Calculated properties

Compound, Space group, Functional, Result
Ag2SnTe2Se, Cmc21, HSE06, calculated band gap Eg 0.53 eV
Mn₃H₁₃P₇O₁₇, P1, r2SCAN+U+rVV10, bulk modulus K 11 GPa
Cd₃SiAs₂S₂, P4̄m2, r2SCAN, G-modulus 23 GPa; elastic modulus 61 GPa
CrTa₁₆Mo₇O₄₈, P1̄, r2SCAN+U, G-modulus 64 GPa; elastic modulus 164 GPa
YInSe₃, R3m, vdW-DF3-opt2, formation energy per atom -1.19 eV per atom
AgBiO2, R-3m, r2SCAN+rVV10, calculated Eg^dir 2.27 eV; calculated band gap including spin-orbit coupling 0.75 eV
BiHf₇Si₇BO₃₂ (110) surface, P4̄2m, "HSE06, as a correction to r2SCAN+rVV10", IP (HSE06) 8.87 eV; depth of the HSE06 conduction band edge below the vacuum level at the most stable surface 6.10 eV
Nb2S, P63/mmc, r2SCAN+D4, volume per atom 16.8 Å³/atom